Computed values

Compound & Case & Theory & Remark & Result \\
\hline
layered hexagonal phase of Al₀.₆₇Sc₀.₃₃N with a lanthanum cation fraction of 16.7%, constrained to stay flat & in-plane lattice fixed to that of wurtzite (0001) at +1% biaxial strain, one Al₂₄Sc₁₆La₈N₄₈ special quasirandom structure & r2SCAN meta-GGA & not checked against measurements & energy relative to the wurtzite film 219.0 meV per formula unit \\
baddeleyite-type HfO₂ & Y_Hf, M_tot = 1 μ_B at q = 0, M_tot = 0 μ_B at q = -1 & DD-r2SCAN & the same atoms are lower as another defect; such values missed their lab check & Eem^vert (e⁻ capture, initial q = 0) 4.23 eV \\
overlayer of NO on Si-terminated Mo₃Si(110) & cell cross-section 1.35 nm^2 & r2SCAN+rVV10//rev-vdW-DF2 & not checked against measurements; at best metastable in rev-vdW-DF2; a forced packing, past saturation; lies above a mixture of thinner and denser layers in rev-vdW-DF2; a structure isn't fully relaxed & E_ads per adsorbate at 14.8 nm⁻² (average, negative = bound) -1.43 eV \\
the Al adatom on Al-terminated C2/m CuAl(110) & ideal cut, lowest-energy termination, cell with β = 125° & RPBE & not checked against measurements; this ideal face wouldn't be stable in equilibrium & effective formation energy at 300 °C relative to the stoichiometric bulk crystal -0.06 eV \\